Simulation summary

Compound & Space group & System & Functional & Remark & Work function [eV] & experiment \\
\hline
YZnPS & - & P_S⁰ defect in a sheet, 32-atom supercell & DFT (PBEsol) & doubtful & 6.36 & - \\
LaPdGaAl2 & - & (100) thin film, film thickness ca. 9 Å, Miller indices {100} in the underlying tetragonal lattice, Tl substitution at the outermost Al positions & BEEF-vdW & - & 4.17 & - \\
CaPd2InGa & - & (100) thin film, thickness: approx. 9 Å, indexing: ordered cell, substitution: Si for outermost Ga & rev-vdW-DF2 & - & 4.05 & - \\
Mg2Pd2Ga3 (001) surface & C2/m, monoclinic & slab thickness = 18.6 Å & r2SCAN meta-GGA & - & 4.25 & - \\
Nb8Ir (100) surface & I4/mmm, tetragonal & slab thickness = 14.5 Å & vdW-DF2 & - & 3.48 & - \\
C40 NbSi2 & P6422 & (11-20) surface, 6.4 Å film & DFT (PBEsol) & - & 4.26 & NbSi2 (P6222): work function = 4.34 eV \\
Fe2Pd8Au (110) surface & C2/m, monoclinic & slab thickness = 11.2 Å & DFT (PBEsol) & - & 4.76 & - \\
MnNiSTe & R3m, rhombohedral & two-dimensional structure, 2-layer-thick film & rVV10 & doubtful & 4.87 & - \\
CaYS2 (11-20) surface & P63/mmc, hexagonal & slab thickness = 3.9 Å & HSE06 hybrid DFT & - & 2.74 & - \\
Ta5Sn & - & (010) thin film, ≈14-Å-thick layer, film plane {110} in the underlying cubic frame, outermost Ta exchanged for W & optB88-vdW & - & 4.76 & - \\
VMnFeAl & F-43m & (110) surface, 6.0 Å film & r2SCAN meta-GGA & doubtful & 4.69 & - \\
Ta4W & - & (100) film, about 7 Å thick ({210} on the underlying cubic axes) & r2SCAN meta-GGA & - & 4.04 & - \\
SrNiSi2 (11-20) surface & R3m, rhombohedral & slab thickness = 9.7 Å & r²SCAN+rVV10 & - & 3.38 & - \\
Hf5Zn (110) surface & P4/mmm, tetragonal & slab thickness = 8.9 Å & HSE03 & - & 4.03 & - \\
KSrSb (10-10) surface & P63/mmc, hexagonal & slab thickness = 15.0 Å & r2SCAN meta-GGA & - & 3.59 & - \\
Mg8Bi (001) surface & I4/mmm, tetragonal & slab thickness = 8.9 Å & r2SCAN meta-GGA & - & 3.76 & - \\